Calculated properties

hexagonal lutetium(III) oxide; CHGNet 0.3.0 (machine-learned potential); elastic constant C11: 257.7 GPa; elastic constant C12: 173.6 GPa; elastic constant C13: 140.3 GPa; elastic constant C33: 175.4 GPa; elastic constant C44: 66.21 GPa
NiPdSi2 (Pmc21), using the CoNiSi2 cell parameters; PBEsol; calculated band gap: 0.00 eV